Computed values

| Formula | Symmetry | Case | Method | Lowest stable charge state [e] |
|---|---|---|---|---|
| alpha-quartz silicon(IV) oxide | P3₂21 | Pd dopant on a Si site (Pd_Si) | r²SCAN with HSE06 band edges | -4 |